DFT results

an As vacancy near the interface of Al2O3 on As-terminated In0.5Ga0.5As(001), 1.1 Å into the In0.5Ga0.5As from interface 1, the upper As-terminated (001) face of In0.5Ga0.5As against Al2O3
functional: HISS
remark: one site in one model; one charge is only metastable; the same calculation in HSE06 missed its lab check
Fermi level position above the In₀.₅Ga₀.₅As VBM where the stable charge state changes between +1 and 0: 1.15 eV
Fermi level position above the In₀.₅Ga₀.₅As VBM where the stable charge state changes between 0 and -1: 1.32 eV